Simulation summary

PdTe (P42/m) / PBEsol / a-axis length: 7.144 Å / lattice parameter c: 7.415 Å
GeSi3O8 (C2), neutral vacancy on the silicon sublattice (site 2 of 2), 24-atom supercell / PBEsol / total spin magnetic moment of the cell: 4 μ_B / largest single-site spin moment (m_max): 0.797 μ_B
Bi4Sb2Te9, neutral Bi-on-Sb antisite in a sheet, 30-atom cell / r²SCAN+D4 / electron affinity (EA): 4.3 eV
Bi2O2Te, (101) slab, around 8 Å in thickness, indices relative to the ordered structure's axes, outermost Bi exchanged for La / PBEsol+D3(BJ) / VBM depth below vacuum: 2.4 eV
YAgMg (P31m), neutral vacancy on the yttrium sublattice, vs. pure elements, 27 atoms/cell / rev-vdW-DF2 (remark: doubtful: it includes the strain energy of another functional's geometry) / ΔEf: 0.4 eV
Ga3As2Sb (P3m1), selenium substituting for antimony, 1 out of 4 / PBEsol / substitution energy E_sub: -0.5 eV
Sn4Si4C5Ge3 (Pm), boron substituting for carbon (next to 2 Si and 2 Sn), 1 out of 10 / PET-MAD-S 1.6 (machine-learned potential) / substitution energy E_sub: -0.8 eV
InGaAsSb(11-20) surface (P3m1), slab thickness = 4.3 Å / PBEsol / electron affinity (EA): 3.7 eV
Au2PbP2 (Cmcm), neutral vacancy on the phosphorus sublattice, 30-atom supercell / PBEsol / density of states N(E) averaged over approximately EF ± 0.4 eV: 0.309 states/eV per atom
CdO (F-43m) / MACE-MPA-0 (machine-learned potential) / longitudinal wave speed cL in a polycrystal: 4.254 km/s / transverse acoustic velocity vT in polycrystalline form: 1.689 km/s / θD from elastic constants: 221.2 K; vs observed: CdO (cubic, Fm-3m): Debye temperature = 415 K
NbSi6C7 (R3m) / PBE / density of states N(E) averaged over approximately EF ± 0.4 eV: 0.178 states/eV per atom
BiSb3SeTe5 (Cm), neutral Bi-on-Sb antisite (site 3 of 3), 30-atom cell, from the pure elements / r²SCAN+D4 (remark: doubtful: it includes the strain energy of another functional's geometry) / ΔEf: -0.3 eV
InAl3GaSb5 (Pm) / LDA / mean atomic volume: 29 Å3/atom
ZrTiO4 (Pmma), (100) surface, 7.8 Å film / PBEsol / VBM depth below vacuum: 6.7 eV
Ga3AlN3P(010) surface (Cm), slab thickness = 6.7 Å / LDA (remark: doubtful: it includes the strain energy of another functional's geometry) / surface energy γ: 1.0 J m-2
Hf3C2N (Immm) / PBE / volumetric mass density: 12.95 g cm⁻³ / average nearest-neighbour interatomic distance: 2.297 Å / a-axis length: 3.263 Å / b-axis length: 4.606 Å / lattice parameter c: 9.788 Å / average distance between N and its 6 nearest neighbours: 2.313 Å
GeSiN2O (P1), aluminum substituting for germanium, 1 out of 7 / PBEsol (remark: doubtful: it relaxed to a cell whose proportions differ from the given one's by over 8%) / total spin magnetic moment of the cell: 1 μ_B / largest single-site spin moment (m_max): 0.134 μ_B
AlB2P2As (P3m1) / SevenNet-l3i5 (machine-learned potential) (remark: doubtful: it relaxed to a cell whose proportions differ from the given one's by over 8%) / mean atomic volume: 14 Å3/atom
PbTe (P63/mmc), (010) surface, 11.6 Å film / PBEsol / surface energy γ: 0.3 J m-2
Ge2Si3 (Cm), neutral interstitial lithium, 30-atom supercell / LAK / calculated largest energy gap near the Fermi level: 1.197 eV / calculated HOMO-LUMO energy gap ΔEHL: 0.000 eV
MgZnCl4 (C2/m) / PBE+D3(BJ) (remark: without LO-TO splitting) / highest phonon wavenumber at q = 0 (without LO–TO splitting): 325 cm^-1
Li2AgIn (F-43m), neutral silver-on-lithium antisite (next to 4 Ag and 4 Li), 32-atom supercell / r2SCAN / average outward relaxation of the first-neighbor shell around the defect: -0.007 Å / largest displacement of a host atom: 0.035 Å
PtPdGeSi(100) surface (Pmn21), slab thickness = 7.1 Å / MACE-MPA-0 (machine-learned potential) / surface energy γ: 1.2 J m-2
GeC, neutral C vacancy in a sheet, 32-atom cell / HSE06 (remark: doubtful) / VBM depth below vacuum: 5.1 eV
Y2BiO2 (I4/mmm), (101) surface, 3.7 Å film / r2SCAN / work function φ: 3.5 eV
V2CN (P4/mmm) / LDA / enthalpy of formation: -1.0 eV/atom
SiC (I-4m2), under -1.2% of biaxial strain in the (001) plane / HSE06@PBE / calculated largest energy gap near the Fermi level: 2.139 eV / calculated HOMO-LUMO energy gap ΔEHL: 2.139 eV; vs observed: unstrained SiC (6H): band gap = 3.03 eV (indirect; same value listed for 0 K and room temperature)
Mg2ZnSi2(001) surface (P2/c), slab thickness = 13.3 Å / PET-OMAD-S (machine-learned potential) / surface energy γ: 0.8 J m-2
Nb (Im-3m), (110) surface, 11.7 Å film / PBE / average nearest-neighbour interatomic distance: 2.792 Å / distance between the top and bottom atomic planes of the slab: 9.142 Å / minimum atomic pair distance r_min: 2.774 Å
W2MoN3 (P3m1), indium substituting for molybdenum (site 2 of 2), 1 out of 8 / PBE / density of states N(E) averaged over approximately EF ± 0.4 eV: 0.639 states/eV per atom
HfSeS (P3m1), sheet, 3 layers / HSE06@PBE (remark: doubtful) / VBM depth below vacuum: 6.1 eV
Ru2PtNi (P3m1) / PBEsol / mean atomic volume: 13 Å3/atom